DFT results

PBEsol gives Cd on the Na site in CsNaSe in P4/nmm, No. 129 (1 in every 8 substituted) a substitution energy E<sub>sub</sub> of 1.78 eV.
SCAN+rVV10 predicts that IrCoPtAl(110) in P4mm, No. 99 (5.9 Å thick) has a density of states within about 0.2 eV of the Fermi energy of 0.606 states/eV per atom, a spin polarization near the Fermi level of -31.14 % and a maximum site-projected spin moment of 2.156 μ_B.
PET-MAD-S 1.6 (machine-learned potential) gives a neutral Sr-on-Zn antisite (4-fold site) in Sr2Zn3Ga4Ge in P-4m2 (30-atom cell, from the pure elements) an energy of formation of 1.15 eV.
r2SCAN predicts that a neutral H interstitial defect in In<sub>2</sub>Ga<sub>4</sub>P<sub>3</sub>As<sub>3</sub> in P-4m2, No. 115 (24-site supercell) has a maximum site-projected spin moment of 0.207 μ_B.
PBEsol predicts that KRbSn2S2O in C2/m (remark: doubtful: the cell and its end members may not have kept one structure) has an excess enthalpy over a mechanical mixture of R-3m KRbSn<sub>2</sub>O<sub>3</sub> and R-3m KRbSn<sub>2</sub>S<sub>3</sub> of -4.593 meV atom⁻¹.
PBEsol predicts that NaBaSrO6At in F-43m has a formation enthalpy of -1.78 eV/atom.
PET-OMAD-S (machine-learned potential) gives the (11-20) surface of CaPdAgZn in R3m (4.4 Å film) a surface energy σ of 0.96 J/m².
PBEsol gives Cs<sub>2</sub>TlCl<sub>5</sub> in I4mm, No. 107 a calculated VBM–CBM gap of 2.20 eV.
r2SCAN gives Ti substituting for In (next to 3 As and 1 P) in In4Ga3P3As4 in Cm (1 in 12) (remark: doubtful: the moment doesn't fit the electron count, so bands are partly filled on this k-mesh) a net μ<sub>spin</sub> per cell of 0.778 μ_B and a maximum site-projected spin moment of 0.617 μ_B.
HSE06 predicts that S on the P site (site 5 of 5) in Ba<sub>2</sub>P<sub>7</sub>I in P2<sub>1</sub>/m, No. 11 (1 in every 28 substituted) has a calculated largest eigenvalue gap in the neighborhood of the Fermi level of 0.947 eV, a calculated HOMO-LUMO gap of 0.947 eV, a net μ<sub>spin</sub> per cell of 1 μ_B and a maximum site-projected spin moment of 0.198 μ_B.
r2SCAN gives As on the P site (5-fold site) in La<sub>2</sub>Ir<sub>4</sub>CuP<sub>3</sub> in P-4m2, No. 115 (1 in every 9 substituted) a density of states within about 0.4 eV of the Fermi energy of 0.380 states/eV per atom.
PBEsol gives a neutral Au antisite on the In site (next to 3 Ag, 5 Au and 2 In) in Au<sub>3</sub>Ag<sub>2</sub>In<sub>3</sub> in C2/m, No. 12 (pure-element reservoirs, 24-atom supercell) an energy of formation of 0.28 eV.
LDA predicts that Ag<sub>3</sub>GaTe<sub>4</sub> in I-42m, No. 121 has a density of states within about 0.4 eV of the Fermi energy of 0.576 states/eV per atom.
r2SCAN+D3(BJ) gives KRbCd2F6 in Fm-3m a formation enthalpy of -2.70 eV/atom.
rev-vdW-DF2 predicts that Ta on the Hf site in GeHfO<sub>3</sub> in R3m, No. 160 (1 in every 9 substituted) (remark: doubtful: it includes the strain energy of another functional's geometry) has a substitution energy E<sub>sub</sub> of 3.62 eV.
PBEsol gives CaScCuS<sub>2</sub>Te in Cmcm, No. 63 a calculated HOMO-LUMO gap of 0.000 eV.
HSE06 predicts that a neutral Hf-on-Ta antisite (next to 4 Hf, 4 Si and 7 Ta) in HfTa3Si2 in Fmm2 (36-atom cell) has a density of states within about 0.4 eV of the Fermi energy of 0.433 states/eV per atom.
r2SCAN gives Re substituting for Cu in Cu3Sn in P63/mmc (1 in 18) an a of 5.541 Å, a length of lattice vector c of 4.278 Å, an average distance from the impurity site to the 12 nearest atoms of 2.726 Å and a volumetric strain based on volume per atom of 1.327 %.
r2SCAN predicts that Si_Ge (site 3 of 3) in Fe₆Ge₆U in P6/mmm, no. 191 (5.56% Si doping) has a density of states within about 0.4 eV of the Fermi energy of 0.729 states/eV per atom, a spin polarization near the Fermi level of 3.27 %, a net μ<sub>spin</sub> per cell of 48.3 μ_B and a maximum site-projected spin moment of 2.563 μ_B.
r2SCAN gives Sr<sub>3</sub>GeO in Imma, No. 74 a conduction-band effective mass of 0.14 m₀.
LDA gives Au on the Zn site in MgHg<sub>2</sub>ZnS<sub>4</sub> in R3m, No. 160 (1 in every 4 substituted) (remark: doubtful: the moment doesn't fit the electron count, so bands are partly filled on this k-mesh) a net μ<sub>spin</sub> per cell of 0.555 μ_B and a maximum site-projected spin moment of 0.141 μ_B.
PBEsol gives Ta on the Zr site (site 2 of 5) in Hf<sub>3</sub>Zr<sub>5</sub>N<sub>8</sub> in P3m1, No. 156 (6.67% Ta doping) a density of states within about 0.4 eV of the Fermi energy of 0.265 states/eV per atom.
PET-OMat-S (machine-learned potential) gives Nb<sub>2</sub>CuC MAX phase (remark: without LO-TO splitting) a highest Γ-point phonon frequency of 634 cm⁻¹.
r2SCAN gives Sc<sub>5</sub>CuSe<sub>6</sub>S<sub>2</sub> in R3m, No. 160 (remark: doubtful: the result may have an error that comes from the set-up or the analysis) a conduction-band effective mass of 0.76 m₀.